1. Mo monomer on W(110) with a quarter of the first-layer atoms replaced by Pb: r²SCAN+rVV10 (remark: the adatom is metastable, as it's lower once it enters or rearranges the surface; the added element's arrangement is assumed) closest W separation at the energetically most favourable adsorption site 2.48 angstrom, vertical distance above the outermost atom of the clean surface, at the minimum-energy site 1.00 angstrom, Bader charge in the ground-state adsorption site -0.10 e, adatom spin moment magnitude (Hirshfeld) at the preferred adsorption site 0.00 Bohr magnetons